Calculated properties

Q: What does SevenNet-l3i5 (machine-learned potential) give for a neutral Mg vacancy (site 1 of 2) in Mg3CdF8 (space group Cmmm) (24-atom cell, from the pure elements)?
A: The E_form is 12.01 eV.